Calculated properties

| crystal | symmetry | functional | formation energy [eV per atom] | experiment |
|---|---|---|---|---|
| K4LiMnFe4O10 | I-42d, #122 | r2SCAN+U | -1.80 | - |
| BaYCuSe3 | P2_1/m, #11 | HSEsol | -1.83 | - |
| EuNi4Au | F-43m, #216 | DFT (r2SCAN) | -0.13 | - |
| NaYSn | P6_3/mmc, #194 | DFT (r2SCAN) | -0.61 | - |
| tetragonal CsN3 | - | DFT (r2SCAN) | -0.20 | formation enthalpy = -4.7 kcal/mol (298 K) |
| Rb2PbZnF6 | Fm-3m, #225 | hybrid DFT (HSE06) | -2.60 | - |
| VMn2As | Fm-3m | DFT (r2SCAN) | -0.11 | - |
| In2Al3SbAs4 | C2, #5 | r2SCAN+rVV10 | -0.44 | - |
| AgAlAsCl7 | P6_3mc, #186 | DFT (r2SCAN) | -1.16 | - |
| Cd2GaSi2As5 | C2, #5 | DFT (r2SCAN) | -0.23 | - |
| BaGdCuSe3 | Cmcm, #63 | r2SCAN+rVV10 | -1.84 | - |
| Li4Fe3RuO8 | R-3m | r2SCAN+U | -1.82 | - |
| FeNbI6 | P-31m, #162 | r2SCAN+U+rVV10 | -0.48 | - |
| RbBeSb | P6_3/mmc, #194 | hybrid DFT (HSE06) | -0.28 | - |
| MgV6Sn6 | P6/mmm, #191 | DFT (r2SCAN) | -0.08 | - |
| Cs2Ag3ZrF12 | R-3m, #166 | DFT (r2SCAN) | -2.47 | - |